Task: estimate the r2SCAN meta-GGA result for BiMgPd2 (P4/mmm, no. 123).
Answer: D(E_F) 0.36 per eV per atom

Q: What does r2SCAN meta-GGA give for NP3S3Y8 (R-3m, no. 166)?
A: The D(E_F) is 0.49 per eV per atom.

Task: estimate the r2SCAN meta-GGA result for Nb2CrRh (P4/mmm).
Answer: D(E_F) 0.75 per eV per atom

Q: What does r2SCAN meta-GGA give for FeNi14Zn (Amm2, no. 38)?
A: The D(E_F) is 1.05 per eV per atom.

Q: What does r2SCAN meta-GGA give for Sr3Pd2Zn2P4 (P-3m1)?
A: The D(E_F) is 0.22 per eV per atom.

Q: What does r2SCAN meta-GGA give for Ba2PPd6Sb (R-3m, no. 166)?
A: The D(E_F) is 0.51 per eV per atom.

Task: estimate the r2SCAN meta-GGA result for BaGa2Rh (Pmmn, no. 59).
Answer: D(E_F) 0.63 per eV per atom

Q: What does r2SCAN meta-GGA give for N3NpPu (C2/m, no. 12)?
A: The D(E_F) is 0.43 per eV per atom.

Q: What does r2SCAN meta-GGA give for Pt5Ru3 (P4/mmm, no. 123)?
A: The D(E_F) is 1.19 per eV per atom.

Q: What does r2SCAN meta-GGA give for AuPd9Sb2 (P4/mmm, no. 123)?
A: The D(E_F) is 0.46 per eV per atom.

Task: estimate the r2SCAN meta-GGA result for Mg3Cu2AgIn3 (P-62m).
Answer: D(E_F) 0.30 per eV per atom

Q: What does r2SCAN meta-GGA give for TaV3C2As2 (P3m1)?
A: The D(E_F) is 0.49 per eV per atom.